Computed values

hydroxylated (101) face of α-cristobalite SiO2 with 4.9 OH nm⁻² present as single silanols, band of the antisymmetric Si-O stretch of O bonded to Ru and two Si (one mode per cell) at the reacting site after the step O-Ru(C5H5)* + H2O → O-Ru(OH)* + CpH (earlier: RuCp2 binds at O-H and loses Cp as CpH), 1.6 nm² supercell by GGA-PBEsol (remark: the product may have lower forms) => mean length of the stretching bonds 1.664 Å
Hf0.5Zr0.5O2 (polar orthorhombic, No. 29) doped with Al and Ta on 6.25% and 6.25% of the cation sites respectively, single-domain (001) epitaxial film at 0% in-plane biaxial strain, single Hf14Zr14Al2Ta2O64 SQS, 1 ∥ long axis, 3 ∥ polarization defined relative to the fluorite phase by LDA (remark: not checked against measurements) => elastic constant C11 381 GPa, elastic constant C22 397 GPa, elastic constant C33 391 GPa, elastic constant C23 137 GPa, elastic constant C13 119 GPa, elastic constant C12 151 GPa
cerium-doped ZrO2, antipolar orthorhombic phase (Pbca), dopant concentration 12.5% of cation sites, ε_xx = ε_yy = -2% referred to the polar phase's (001) plane, this phase's own lowest-energy orientation, one SQS realization, Zr28Ce4O64 by r²SCAN+rVV10 => mean Bader charge of Ce 2.41 e, mean Bader charge of Zr 2.69 e, mean Bader charge of O -1.33 e
third transition state in the aqueous cleavage of the Zr-O bond of Zr(OH)3-OSi(OH)3 (a cluster model of a silicate of Zr) by H2O2 (keeping its O-O bond), 3 further explicit waters, etchant at 1 mol/L, a path on which the metal first binds the new group; at this point: 2 H transfers by ωB97M-V/SMD//B3LYP-D4 => Zr-O Wiberg bond order (bond to the leaving group) 0.68, intrinsic atomic orbital charge on the central Zr 1.71 e, intrinsic atomic orbital charge on the leaving O -0.97 e
cleavage of the Si–N bond in the cluster model Si(OSiH3)2(NH2)–NHSiH3 of silicon oxynitride by HF2⁻ and NH4⁺ in water, extra explicit H2O: 3, etchant: 1 mol/L, preassociated, mechanism: associative by ωB97M-V/SMD//B3LYP-D4 (remark: this method missed its lab check) => electronic energy of the third intermediate relative to the separated reactants (adduct) -120.6 kJ/mol, electronic energy of the fourth transition state relative to the separated reactants (Si-N breaks) -87.0 kJ/mol, electronic energy of the product complex relative to the separated reactants -127.2 kJ/mol
reaction Pt(CH2CHCH2)2* → Pt(CH2CHCH2)* + CH2CHCH2* on Si-terminated PtSi(011) (axes b < a < c) precovered with 15.8 Si per nm², 1.58 nm² surface supercell by harmonic transition-state theory on rev-vdW-DF2 (remark: this method missed its lab check on clean surfaces' barriers; the barrier may be far too high, as the path may not begin at the reactant's lowest pose; the surface itself rearranges; the search may have missed a lower arrangement of the layer; may be too fast, as any rise to the separated fragments isn't counted) => log10 of the reaction probability per collision from the gas (300 °C) 0.0
non-crystalline Ga-Zn oxide of metal composition Ga:Zn = 1:5, Zn atom (neighbours O at 1.90, 2.01 and 2.17 Å; H at 1.63 Å; nearest metal Zn at 2.62 Å; 1.63 Å from the defect) at an O vacancy holding two H (charge 0; as two H on metals; the missing O was bonded to 1 Ga and 3 Zn; nearest metals Ga at 1.6 Å, Zn at 2.1 Å, Zn at 2.2 Å, Zn at 3.0 Å and Zn at 3.5 Å) by r²SCAN (remark: not checked against measurements; a learned potential made the glass; includes a lasting rearrangement of the glass; with the core hole its sign may differ) => initial-state Zn 1s binding-energy shift (relative to its element's mean in the defect-free film) 0.21 eV, initial-state Zn 1s binding-energy shift (relative to the same atom without the defect) 0.07 eV
bare Re(0001), ordered monolayer of the thiol C4H10S (R-SH → RS* + ½ H2, R = butyl), 4.36 molecules per nm², 2 per cell by optB88-vdW on rev-vdW-DF2 geometries (remark: not checked against measurements; noisy by about 0.05 eV) => work function of the uncoated surface 5.26 eV
GaN, Ta interstitial (Ta_i), net magnetization 0 μB (q = +5), 1 μB (q = +4) by r²SCAN (remark: the same atoms are lower as another defect; an unsure charge correction; from an extrapolated curve; such barriers missed their lab check, and real ones can be far lower) => classical capture barrier from the configuration-coordinate curves (electron capture at charge +5) 0.85 eV
a-SiO2 on (001)-oriented β-Ga2O3, O atom (bonded to 1 Si at 1.62 Å and 1 Ga at 1.82 Å with an angle of 130°; 0.5 Å into the amorphous SiO2 from the interface) in a stack by HSE (remark: one small model of the interface) => intrinsic-atomic-orbital (IAO) charge of O (ground state) -0.86 e
V_Si near the interface of HfO2 over SiO2 on Si(110), on the Si side, 2.8 Å from interface 1 (SiO2 on the top (110) face of Si), site with 4 Si nearest neighbors by HISS (remark: one site in one model; a metastable level in HSE06; includes a wider rearrangement of the stack; not converged with the cell's size; the same calculation in HSE06 missed its lab check) => transition level above valence band of Si (+2/+1) 0.13 eV
amorphous In-Ga-Zn-O (In:Ga:Zn = 2:1:1), Ga atom (bonded to 4 O; 3.73 Å from the defect) at an O vacancy holding one H (charge -1; as H on metal; the missing O was bonded to 3 In and 1 Zn; nearest metals Zn at 1.7 Å, In at 1.9 Å, In at 2.0 Å, In at 2.4 Å and Ga at 3.7 Å) by r²SCAN (remark: such values missed their lab check; a learned potential made the glass; it may ionize in a larger cell; metals trap two of the electrons, and in HSE06 such forms are almost never as stable as charge +1) => quadrupole coupling C_Q of ⁷¹Ga -9.9 MHz, field-gradient asymmetry η 0.82
clean AlN(10-10) surface, ordered monolayer of the phosphonic acid C6H7O3P (R-PO(OH)2 → RPO3H* + H*, R = phenyl, H* on a surface anion), molecules packed at 4.32 per nm², 2 to a cell by BEEF-vdW on rev-vdW-DF2 geometries (remark: not checked against measurements; protons moved, so the layer isn't quite the equation's product; the molecules pull a cation off the surface, and may etch it) => reaction energy per molecule (from the uncoated surface and the gas, negative if favourable) -5.53 eV
amorphous In-Ga oxide (In:Ga = 1:2), In atom (neighbours O at 2.07, 2.15, 2.23 and 2.27 Å; nearest metal Ga at 3.15 Å; 5.0 Å from the defect) at an O vacancy holding one H (charge 0; as H on metal; the missing O was bonded to 3 Ga; nearest metals Ga at 1.6 Å, Ga at 2.2 Å, Ga at 2.6 Å, Ga at 2.8 Å and Ga at 3.1 Å) by r²SCAN (remark: not checked against measurements; a learned potential made the glass; this method's Ga and In couplings were 30 to 70% too small in two measured radicals; the isotropic part lacks core polarization; this form is never the stable one in HSE06) => isotropic ¹¹⁵In hyperfine coupling 1829 MHz, principal ¹¹⁵In hyperfine value (smallest in size) 1777 MHz, principal ¹¹⁵In hyperfine value (middle in size) 1782 MHz, principal ¹¹⁵In hyperfine value (largest in size) 1928 MHz
bare Ti(0001), ordered monolayer of the amine C8H19N (R-NH2 → RNH2*, R = octyl), 5.39 molecules per nm², 2 per cell by r²SCAN+rVV10 on rev-vdW-DF2 geometries (remark: not checked against measurements; r2SCAN+rVV10's magnetism here may be an artefact) => work function of the uncoated surface 4.63 eV
near-interface O vacancy in SiO2/Ge(001), 0.5 Å into the amorphous SiO2 from interface 1, total charge 0, reaction: Si-Ge + H2 → Si-H + H-Ge by HSE (remark: one path at one site in one model; an end point may not be fully relaxed; may include a change elsewhere in the stack; more than one step, with one saddle converged; not checked against measurements) => energy of the transition state relative to the neutral site alone and H2 in the gas 1.96 eV
•Ga≡As3 defect near the Al2O3/In0.5Ga0.5As(110) interface, 1.2 Å into the In0.5Ga0.5As from interface 1, the upper (110) face of In0.5Ga0.5As against Al2O3, total charge +1, reaction: Ga-H + H in a bond of the channel → bare Ga + H2 by HSE06 + transition-state theory with a kT/h prefactor (remark: one path at one site in one model; the bonds that change differ from those named; the reactants have a lower arrangement; not checked against measurements) => log10 of the zero-point-corrected forward rate per second (at 125 °C) 4.3, log10 of the zero-point-corrected forward rate per second (at 400 °C) 8.0
elementary step Mo(C6H6)(CO)3* → Mo(C6H6)(CO)2* + CO* on Mo(110) at an H precoverage of 11.4 nm⁻², 1.75 nm² surface supercell by harmonic transition-state theory on RPBE//rev-vdW-DF2 (remark: the barrier may be too high, as the path starts above the reactants' lowest state; only an estimate, as no saddle converged; may be too fast, as any rise to the separated fragments isn't counted) => log10 of the forward rate constant in s⁻¹ (200 °C) 3.9, log10 of the forward rate constant in s⁻¹ (300 °C) 5.5, log10 of the forward rate constant in s⁻¹ (400 °C) 6.6, log10 of the reaction probability per collision from the gas (300 °C, if the layer doesn't block it) -0.2
wurtzite-structure ZnS with 33.3% of its cation sites occupied by Mg, zero stress, single Zn32Mg16S48 SQS, homogeneous polarization switching via the nonpolar h-BN-like phase by r²SCAN+rVV10 => volume per cation site (at the transition state) 39.75 Å³, c/a ratio (at the transition state) 1.375, computed band gap (at the transition state) 2.10 eV
Zn4SeS3 (P-43m, no. 215), Cl interstitial (Cl_i), ordered alloy by r²SCAN with HSE06 band edges (remark: a lower state may be missing) => zero phonon line (electron capture at charge 0) 1.64 eV, relaxation energy (electron capture at charge 0) 1.16 eV, mean phonon energy (electron capture at charge 0) 28 meV, classical barrier to nonradiative capture (electron capture at charge 0) 0.05 eV
Cl-doped γ-InSe (space group R3m), 3.12% Cl on the Se sublattice, 5.3×10²⁰ cm⁻³, bulk layered structure, periodic neutral dopants, site beside 3 In in the upper half of the layer (along z), host r2SCAN+rVV10 lattice, SOC off by HSE06 on r²SCAN+rVV10 geometries (remark: this method missed its lab check) => computed change in the band gap on doping (between the host-like band edges) -0.046 eV
bare Rh(111) surface, W atom (in F5W; bonded to 5 F, and to Rh of the surface) of the adsorbed product of the step WF6 → WF5* + F*, surface coverage 1.01 nm⁻² by r²SCAN ΔSCF on r²SCAN+rVV10 geometries (remark: its lab check passed, but had no case like this; its calibration, in a metal, may not carry over; the product may have lower forms; less sure for a transition metal in a compound) => core-level W 4f7/2 binding energy (from the Fermi level, calibrated to one measured line) 34.26 eV
Al(N(CH3)2)Cl(ads) → AlCl(ads) + N(CH3)2(ads) on D0₂₃ ZrAl3(110) (Al-terminated) by rev-vdW-DF2 => Al-N distance in the transition state (breaking bond) 3.07 Å, magnitude of the transition state's imaginary frequency (rigid slab) 129 cm-1, net Bader charge on the adsorbate in the transition state -0.97 e, zero-point correction to the forward barrier -0.04 eV
Sr-doped antipolar orthorhombic Pbca Hf0.5Zr0.5O2 with 6.25% Sr on the cation sites and 3.12% charge-compensating O vacancies on the O sites, ε_xx = ε_yy = -2% referred to the polar phase's (111) plane, this phase's own lowest-energy orientation, one SQS realization, Hf15Zr15Sr2O62 by LDA (remark: not checked against measurements) => shortest edge of the pseudocubic cell 4.952 Å, middle edge of the pseudocubic cell 5.042 Å, longest edge of the pseudocubic cell 5.185 Å
ZnTe, Sn substituting for Zn (Sn_Zn), uncharged, Sn shifted off its lattice site, akin to an interstitial next to a vacancy, 1E20 defects per cm³, temperature 300 K, relaxation-time approx. by r²SCAN + T-matrix and Boltzmann transport (remark: this method missed its lab check) => phonon frequency (below which 50% of the heat is carried) 0.86 THz, phonon mean free path (below which 50% of the heat is carried) 220 nm
TiN/o-Hf0.5Zr0.5O2/TiN stack in short circuit ((001)-oriented Pca2_1 film, N-terminated (111) electrodes), 8 cation planes thick, ordered alloy, rock-salt TiN strained to fit the film, abrupt single-domain model, polarization counted from cubic fluorite, with 1/2 O added and 1/2 H added for each outermost cation at its top interface by PBEsol with a finer k-mesh on r²SCAN+rVV10 geometries (remark: not checked against measurements; an electrode reconstructed) => energy difference between the polarities (polarized up minus down) 0.34 J/m²
C (Fd-3m, no. 227), substitutional Ni atom (Ni_C), charge +1, spin 1/2, about C2v symmetry, nucleus: Ni with 4 C at 1.75 to 1.78 Å, part of the defect and with the most spin by r²SCAN on HSE06 geometries (remark: transition-metal guests' couplings missed their lab check; much of the isotropic part may be the PAW potential's error; the orbital term is left out, and may be large) => isotropic ⁶¹Ni hyperfine coupling a 12.8 MHz
PF3 adsorbed on Si-terminated IrSi(011) (axes b < a < c) with 16.5 Si per nm² adsorbed beforehand, 1.57 nm² surface supercell by optB88-vdW//rev-vdW-DF2 (remark: the same calculation in rev-vdW-DF2 missed its lab check on clean surfaces; it binds differently on the clean surface) => change in adsorption energy from the clean surface (positive if weaker) 0.88 eV
InP, Rh substituting for In (Rh_In), net magnetization 0 μB (q = +2), 1 μB (q = +1) by DD-r²SCAN => mass-weighted displacement ΔQ between the charge states (+2/+1) 2.41 amu^½ Å, largest displacement of an atom between the charge states (+2/+1) 0.13 Å
α-AlF3(01-12) with one added AlF3 unit, reaction Al(dmae)* + F* + Hdmae(g) → Al(dmae)2* + HF(g) (dmae = 2-dimethylaminoethoxide) at the added Al atom (originally bonded to 5 F), 1.92 nm² cell by ωB97M-V//r²SCAN+rVV10 (remark: not checked against measurements) => reaction energy of the ligand's uptake -0.63 eV
monoclinic HfO2(001) on amorphous SiO2, O atom (bonded to 3 Hf at 2.02 to 2.22 Å; 2.2 Å from the defect's centre; 3.1 Å into the monoclinic HfO2 from the interface) at an O vacancy (charge +2; 2.5 Å into the monoclinic HfO2 from the interface) in a stack by HSE06 ΔSCF (remark: atoms' shifts narrowly missed their lab check; one small model of the interface) => core-level O 1s binding-energy shift (relative to the same atom without the defect) 0.95 eV
a rearranged form of bare monoclinic ZrO2(001), after adsorbing 2.8 HCl per nm², 1.07 nm² cell by r²SCAN+rVV10 (remark: a rebuilt layer, which a real surface needn't reach) => number of broken back bonds in the cell 1